1. amorphous Ga-Zn oxide (Ga:Zn = 2:1), Ga atom (bonded to 4 O; 3.99 Å from the defect) at interstitial H (charge -1; as H on metal; nearest metals Ga at 1.6 Å, Zn at 1.8 Å, Ga at 3.0 Å, Ga at 3.1 Å and Ga at 3.2 Å): DFT-r2SCAN (remark: not checked against measurements; a learned potential made the glass; usually not the lowest form at this charge; includes a lasting rearrangement of the glass; without the cell's charged background, about 0.2 eV higher per unit of positive charge; with the core hole its sign may differ) initial-state gallium 1s core-electron binding energy minus its mean value in the film without defects 0.16 eV, Ga 1s binding energy shift in the initial-state approximation, relative to the same atom without the defect 0.07 eV